When TaHf$_{2}$NbSi$_{4}$ (Pmmm) is calculated with MACE-MPA-0 (machine-learned potential), the lowest ω$_{opt}$(Γ) (< 0 if imaginary) is -65.18 cm⁻¹. We ran PET-MAD-S 1.6 (machine-learned potential) on PbSiSb$_{2}$ (P3m1) and found that its formation enthalpy is 0.34 eV per atom. When La$_{2}$AgCuSi$_{2}$ (P$\bar{6}$m2) (+0.8% uniaxial strain along [0001]) is calculated with PBE+D3, the volume per atom is 22.3 Å3/atom. When h-scandium nitride is calculated with HSE06, the calculated E$_{g}$^dir is 2.328 eV. Measurements on ScN (rock-salt, Fm-3m) find a smallest direct gap of 2.1 eV.